| compound | space group | system | method | ¹⁴N Fermi contact hyperfine constant [MHz] | ¹⁴N anisotropic hyperfine constant b (A∥ = a + 2b) [MHz] | ¹⁴N NQCC [MHz] | integrated spin magnetization in the atom's Voronoi volume [electrons] |
|---|---|---|---|---|---|---|---|
| beta-silicon nitride | P6_3/m | silicon interstitial (Si_i), charge -1, spin 1/2, about Cs symmetry, nucleus: N with 3 Si at 1.73 to 1.75 Å, 2.96 Å from the atom with the most spin, mean of 2 alike | DD-PBE0 on HSE06 geometries | 3.16 | 1.14 | -2.52 | 0.028 |